{"formula": "the gas-phase dissociative electron attachment e⁻ + MgCp2(OH2) → MgCp2⁻ + H2O", "xc": "B2GP-PLYP-D3(BJ)//ωB97X-D3(BJ)", "remark": "not checked against measurements", "thermochemical threshold energy at 0 K [eV]": 0.56}
{"formula": "gas-phase dissociative electron attachment e⁻ + Zr(GeH3)(NMe2)3 → Zr(GeH3)(NMe2)2 + NMe2⁻", "xc": "r²SCAN-D4//ωB97X-D3(BJ)", "remark": "not checked against measurements", "thermochemical threshold energy at 0 K [eV]": 3.38}
{"formula": "gas-phase dissociative electron attachment e⁻ + AsMe2(tBu) → AsMe2 + tBu⁻", "xc": "CCSD(T)//ωB97X-D3(BJ)", "remark": "not checked against measurements", "thermochemical threshold energy at 0 K [eV]": 2.54}
{"formula": "gas-phase dissociative ionization e⁻ + SbPhCl2 → SbCl2 + Ph⁺ + 2 e⁻", "xc": "CCSD(T)//ωB97X-D3(BJ)", "remark": "not checked against measurements", "thermochemical threshold energy at 0 K [eV]": 11.21}
{"formula": "gas-phase dissociative electron attachment e⁻ + Pt(CO)3(NMe3) → Pt(CO)2(NMe3)⁻ (as loosely held pieces) + CO", "xc": "B2GP-PLYP-D3(BJ)//ωB97X-D3(BJ)", "remark": "not checked against measurements", "thermochemical threshold energy at 0 K [eV]": 0.40}
{"formula": "ion-pair production in the gas phase (e + Ga(SiCl3)Cl2 → SiCl3⁺ + GaCl2⁻ + e)", "xc": "CCSD(T)//ωB97X-D3(BJ)", "remark": "not checked against measurements", "thermochemical threshold energy at 0 K [eV]": 7.65}
{"formula": "the gas-phase dissociative ionization e⁻ + Zr(NMe2)(OH)3 → Zr(OH)3 + NMe2⁺ (rearranged) + 2 e⁻", "xc": "B2GP-PLYP-D3(BJ)//ωB97X-D3(BJ)", "remark": "not checked against measurements", "thermochemical threshold energy at 0 K [eV]": 9.47}
{"formula": "gas-phase dissociative ionization e⁻ + PtCl2(tmeda) → PtCl2⁺ + tmeda + 2 e⁻", "case": "tmeda: tetramethylethylenediamine", "xc": "ωB97M-V//ωB97X-D3(BJ)", "remark": "not checked against measurements", "thermochemical threshold energy at 0 K [eV]": 13.98}
{"formula": "ion-pair production in the gas phase (e + W(CO)3(PH3) → CO⁺ + W(CO)2(PH3)⁻ + e)", "xc": "CCSD(T)//ωB97X-D3(BJ)", "remark": "not checked against measurements", "thermochemical threshold energy at 0 K [eV]": 14.66}
{"formula": "gas-phase ion-pair formation e⁻ + HfI(NMe2) → HfI⁻ + NMe2⁺ (rearranged) + e⁻", "xc": "ωB97M-V//ωB97X-D3(BJ)", "remark": "not checked against measurements", "thermochemical threshold energy at 0 K [eV]": 9.06}
{"formula": "gas-phase dissociative electron attachment e⁻ + AsMe2Ph → AsMe2⁻ + Ph", "xc": "CCSD(T)//ωB97X-D3(BJ)", "remark": "not checked against measurements", "thermochemical threshold energy at 0 K [eV]": 2.56}
{"formula": "the gas-phase ion-pair formation e⁻ + TiCl4(py) → TiCl4⁻ + pyridine⁺ + e⁻", "case": "py: pyridine", "xc": "r²SCAN-D4//ωB97X-D3(BJ)", "remark": "not checked against measurements", "thermochemical threshold energy at 0 K [eV]": 7.02}
{"formula": "Mn(CO)4⁻ formation through loss of neutral CF3 in DEA to gaseous Mn(CF3)(CO)4", "xc": "PBE0-D3(BJ)//ωB97X-D3(BJ)", "remark": "not checked against measurements; the double hybrid and the other functionals disagree", "thermochemical threshold energy at 0 K [eV]": 0.29}
{"formula": "gas-phase ion-pair formation e⁻ + TeH(NMe2) → TeH⁻ + NMe2⁺ (rearranged) + e⁻", "xc": "ωB97M-V//ωB97X-D3(BJ)", "remark": "not checked against measurements", "thermochemical threshold energy at 0 K [eV]": 5.40}
{"formula": "gas-phase ion-pair formation e⁻ + W(NtBu)(NMe2)2 → W(NtBu)(NMe2)⁻ + NMe2⁺ (rearranged) + e⁻", "xc": "r²SCAN-D4//ωB97X-D3(BJ)", "remark": "not checked against measurements; a ground state's spin is unsure", "thermochemical threshold energy at 0 K [eV]": 9.04}
{"formula": "gas-phase dissociative ionization e⁻ + SnMe(OMe)2 → Sn(OMe)2⁺ (rearranged) + CH3 + 2 e⁻", "xc": "CCSD(T)//ωB97X-D3(BJ)", "remark": "not checked against measurements", "thermochemical threshold energy at 0 K [eV]": 9.18}
{"formula": "the gas-phase dissociative electron attachment e⁻ + InMe(OtBu) → In(OtBu)⁻ + CH3", "xc": "CCSD(T)//ωB97X-D3(BJ)", "remark": "not checked against measurements", "thermochemical threshold energy at 0 K [eV]": 0.45}
{"formula": "gas-phase dissociative ionization e⁻ + VHEt3 → VHEt2 + C2H5⁺ + 2 e⁻", "xc": "PBE0-D3(BJ)//ωB97X-D3(BJ)", "remark": "not checked against measurements", "thermochemical threshold energy at 0 K [eV]": 9.89}
{"formula": "the gas-phase dissociative ionization e⁻ + Mn(EtCp)(OH) → Mn(EtCp) + OH⁺ + 2 e⁻", "xc": "r²SCAN-D4//ωB97X-D3(BJ)", "remark": "not checked against measurements", "thermochemical threshold energy at 0 K [eV]": 17.04}
{"formula": "gas-phase dissociative ionization e⁻ + NbCl5(NHMe2) → NbCl4(NHMe2) + Cl⁺ + 2 e⁻", "xc": "ωB97M-V//ωB97X-D3(BJ)", "remark": "not checked against measurements", "thermochemical threshold energy at 0 K [eV]": 15.71}
{"formula": "the gas-phase dissociative electron attachment e⁻ + Hf(OMe)4(py) → Hf(OMe)3(py)⁻ (rearranged) + OCH3", "case": "py: pyridine", "xc": "r²SCAN-D4//ωB97X-D3(BJ)", "remark": "not checked against measurements", "thermochemical threshold energy at 0 K [eV]": 3.28}
{"formula": "gas-phase dissociative ionization e⁻ + Co(vtms)(CO)(NO) → Co(vtms)(NO) + CO⁺ + 2 e⁻", "case": "vtms: vinyltrimethylsilane", "xc": "PBE0-D3(BJ)//ωB97X-D3(BJ)", "remark": "not checked against measurements", "thermochemical threshold energy at 0 K [eV]": 15.40}
{"formula": "gas-phase dissociative electron attachment e⁻ + GaMe2(OAc) → GaMe(OAc)⁻ + CH3", "xc": "CCSD(T)//ωB97X-D3(BJ)", "remark": "not checked against measurements", "thermochemical threshold energy at 0 K [eV]": 1.86}
{"formula": "gas-phase dissociative electron attachment e⁻ + NiMe2(cod) → NiMe2⁻ + cod", "case": "cod: 1,5-cyclooctadiene", "xc": "ωB97M-V//ωB97X-D3(BJ)", "remark": "not checked against measurements", "thermochemical threshold energy at 0 K [eV]": -0.20}
{"formula": "gas-phase dissociative ionization e⁻ + 4-MeOC6H4NH2 → C7H7O⁺ (SMILES COc1cc[c]cc1) + NH2 + 2 e⁻", "case": "parent molecule: 4-methoxyaniline", "xc": "CCSD(T)//ωB97X-D3(BJ)", "remark": "a ground state's spin is unsure", "thermochemical threshold energy at 0 K [eV]": 12.58}
{"formula": "gas-phase dissociative ionization e⁻ + Te(NHMe)(NEtMe) → Te(NEtMe) + NHMe⁺ (rearranged) + 2 e⁻", "xc": "ωB97M-V//ωB97X-D3(BJ)", "remark": "not checked against measurements", "thermochemical threshold energy at 0 K [eV]": 7.92}
{"formula": "gas-phase dissociative electron attachment e⁻ + Ru(CO)4(py) → Ru(CO)3(py)⁻ + CO", "case": "py: pyridine", "xc": "ωB97M-V//ωB97X-D3(BJ)", "remark": "not checked against measurements", "thermochemical threshold energy at 0 K [eV]": 0.25}
{"formula": "the gas-phase dissociative electron attachment e⁻ + ZrCl3(dmae) → ZrCl3 + dmae⁻", "case": "dmae: 2-dimethylaminoethoxo", "xc": "B2GP-PLYP-D3(BJ)//ωB97X-D3(BJ)", "remark": "not checked against measurements", "thermochemical threshold energy at 0 K [eV]": 4.06}
{"formula": "the gas-phase ion-pair formation e⁻ + CrCp(NH2) → Cr(NH2)⁺ + Cp⁻ + e⁻", "xc": "B2GP-PLYP-D3(BJ)//ωB97X-D3(BJ)", "remark": "not checked against measurements; spin-contaminated", "thermochemical threshold energy at 0 K [eV]": 8.65}
{"formula": "gas-phase negative ion formation via e⁻ + SeH(NiPr2) → Se(NiPr2) + H⁻", "xc": "r²SCAN-D4//ωB97X-D3(BJ)", "remark": "not checked against measurements", "thermochemical threshold energy at 0 K [eV]": 1.79}
{"formula": "the gas-phase dissociative ionization e⁻ + ScPhCl2 → ScPhCl + Cl⁺ + 2 e⁻", "xc": "r²SCAN-D4//ωB97X-D3(BJ)", "remark": "not checked against measurements", "thermochemical threshold energy at 0 K [eV]": 18.36}
{"formula": "the gas-phase dissociative ionization e⁻ + Ti(tBu)(OMe)3 → Ti(OMe)3⁺ + tBu + 2 e⁻", "xc": "PBE0-D3(BJ)//ωB97X-D3(BJ)", "remark": "not checked against measurements", "thermochemical threshold energy at 0 K [eV]": 8.56}